Calculated properties

## InGaZnO<sub>4</sub> (amorphous), In atom (neighbours O at 2.15, 2.15, 2.19, 2.19, 2.23 and 2.24 Å; nearest metal Ga at 2.96 Å; 4.83 Å from the defect) at an O vacancy (charge +1; the missing O was bonded to 1 In, 1 Ga and 1 Zn; nearest metals Ga at 1.7 Å, Zn at 2.1 Å, In at 2.2 Å, Zn at 2.8 Å and Zn at 3.0 Å)
HSE06 on r2SCAN geometries results
remark: not checked against measurements; a learned potential made the glass; this method's Ga and In couplings were 30 to 70% too small in two measured radicals; the isotropic part lacks core polarization; this form is never the stable one in HSE06
isotropic hyperfine constant A<sub>iso</sub> of ¹¹⁵In: 32.3 MHz
principal value of A(¹¹⁵In) with the smallest magnitude: 31.0 MHz
¹¹⁵In A-tensor principal value (middle by absolute value): 31.0 MHz
largest-magnitude eigenvalue of the In-115 hyperfine matrix: 35.0 MHz